Simulation summary

Task: estimate the PBEsol on HSE06 geometries result for a gallium–nitrogen divacancy in hexagonal gallium nitride (charge -1, spin 1/2, about C1 symmetry, nucleus: Ga with 4 N at 1.93 to 1.95 Å, 1.93 Å from the atom with the most spin) (remark: the isotropic part lacks core polarization).
Answer: ⁶⁹Ga isotropic hyperfine coupling -72.0 MHz and Ga-69 dipolar hyperfine constant A_dip (A∥ = A_iso + 2A_dip) 3.08 MHz